monoclinic Bi5Sb3Se12 (Pm)
functional: r2SCAN+rVV10
remark: doubtful: it includes the strain energy of another functional's geometry
energy of formation: -0.37 eV per atom

trigonal PtRhNiAl3 (P3m1)
functional: PBEsol
energy of formation: -0.89 eV per atom

cubic Nb6AlAs (Pm-3)
functional: PET-MAD-S 1.6 (machine-learned potential)
energy of formation: -0.36 eV per atom

orthorhombic mercury thiogallate (HgGa2S4) (Ama2)
functional: PBEsol
energy of formation: -0.53 eV per atom

trigonal GeSi5 (P3m1)
functional: PBE+D2
remark: doubtful: it includes the strain energy of another functional's geometry
energy of formation: 0.02 eV per atom

trigonal Ga8Te2Se5S (P3m1)
functional: PBE+D3(BJ)
energy of formation: -0.50 eV per atom

monoclinic thallium tetrachlorozincate (Tl2ZnCl4) (P21)
functional: LDA
remark: doubtful: it relaxed to a cell whose proportions differ from the given one's by over 8%
energy of formation: -1.17 eV per atom

Be3VO4 (Pm-3m)
functional: r²SCAN
energy of formation: -2.06 eV per atom

Al4SbPAs2 (Pm)
functional: PBE
energy of formation: -0.40 eV per atom

hexagonal LaNiLi (P-62m)
functional: PET-OMat-S (machine-learned potential)
energy of formation: -0.16 eV per atom

orthorhombic HfZrTi2O8 (C222)
functional: SCAN
remark: doubtful: it includes the strain energy of another functional's geometry
energy of formation: -3.61 eV per atom

trigonal ordered W0.5Mo0.5N (P3m1)
functional: WC
energy of formation: -0.46 eV per atom

tetragonal ordered PbS0.2Te0.8 (I4/mmm)
functional: r²SCAN
remark: doubtful: it includes the strain energy of another functional's geometry
energy of formation: -0.52 eV per atom

cubic strontium hafnate
functional: PBE
energy of formation: -3.29 eV per atom
measured: SrHfO3 (monoclinic): formation enthalpy -1783.6 kJ/mol (298 K)

cubic Tl3ScF6 (Fm-3m)
functional: SevenNet-l3i5 (machine-learned potential)
energy of formation: -2.69 eV per atom

cubic ordered Sr0.75Ca0.25F2 (Pm-3m)
functional: PET-MAD-S 1.6 (machine-learned potential)
energy of formation: -4.26 eV per atom